monoclinic SnGe3Si2N8 [C2], v_Ge^0 (site 1 of 2), 28-atom supercell by DFT-PBEsol → net spin magnetization integrated over the cell 4.002 μB